Simulation summary

Q: What does rSCAN give for Al4BP5 (space group Cm)?
A: The calculated band gap Eg is 1.50 eV.

Q: What does MACE-MPA-0+D3(BJ) (machine-learned potential) give for rhombohedral ordered Ga0.5In0.5LuO3 (space group R3)?
A: The compression modulus is 164 GPa.